DFT results

GaTi4N3 (P63/mmc)
functional: DFT-r2SCAN
calculated energy gap: 0.00 eV

MoO(P2O7) (C2/m)
functional: r2SCAN+rVV10
calculated energy gap: 1.71 eV